First-principles data

According to band alignment (HSE06, as a correction to r2SCAN+rVV10), the (0 1 0) surface of lead uranate (PbUO4) in Pbcm (against: TiO2) has a barrier for electrons from rutile TiO2 by HSE06 of 2.06 eV, a barrier for holes from rutile TiO2 by HSE06 of -2.39 eV and a limiting barrier from rutile TiO2 by HSE06 of -2.39 eV.